| formula | symmetry | system | method | remark | result |
|---|---|---|---|---|---|
| Ag | Fm3̄m, cubic | free-standing (111) slab, 0.71 nm thick,, 3 atomic layers | r²SCAN | not checked against measurements | excess energy over the bulk crystal (0 K) 0.278 eV/atom; excess energy per nominal surface area (0 K) 0.91 J/m² |
| Al | Fm3̄m, cubic | freestanding [100]-oriented nanowire, 1.03 nm in diameter,, 21 atoms per repeat | PBEsol on rescaled r²SCAN geometries | not checked against measurements | excess energy over the bulk crystal (0 K) 0.500 eV/atom; excess energy per nominal surface area (0 K) 1.28 J/m² |
| NiAl | Pm3̄m, cubic | freestanding [100]-oriented nanowire, 0.79 nm in diameter,, 12 atoms per repeat, as Al6Ni6 | r²SCAN | not checked against measurements; magnetic here, unlike the bulk, perhaps spuriously | excess energy over the bulk crystal (0 K) 0.848 eV/atom; excess energy per nominal surface area (0 K) 2.29 J/m² |
| TaN | P6̄m2, hexagonal | freestanding [0001]-oriented nanowire, 0.87 nm in diameter,, 16 atoms per repeat, as Ta8N8 | RPBE on rescaled r²SCAN geometries | not checked against measurements | excess energy over the bulk crystal (0 K) 0.738 eV/atom; excess energy per nominal surface area (0 K) 2.35 J/m² |
| NiSi₂ | Fm3̄m, cubic | free-standing (100) slab, 1.26 nm thick,, 9 atomic layers, both faces Si-terminated | RPBE on rescaled r²SCAN geometries | not checked against measurements | excess energy over the bulk crystal (0 K, surplus atoms referred to diamond Si) 0.176 eV/atom; excess energy per nominal surface area (0 K, surplus atoms referred to diamond Si) 1.32 J/m² |
| RuSi | Pm3̄m, cubic | free-standing (110) slab, 1.24 nm thick,, 6 atomic layers | r²SCAN | not checked against measurements | excess energy over the bulk crystal (0 K) 0.210 eV/atom; excess energy per nominal surface area (0 K) 1.68 J/m² |
| Nb | Im-3m | free-standing 1.32 nm diameter [100] nanowire, 25 atoms per repeat | RPBE on rescaled r²SCAN geometries | not checked against measurements | excess energy over the bulk crystal (0 K) 0.722 eV/atom; excess energy per nominal surface area (0 K) 2.07 J/m² |
| PtAl | P213 | free-standing 0.69 nm thick (110) film, 12 atomic layers, both faces Al-terminated and cut 0.65 Å above the next Al/Pt layer | r²SCAN | not checked against measurements | excess energy over the bulk crystal (0 K) 0.497 eV/atom; excess energy per nominal surface area (0 K) 1.89 J/m² |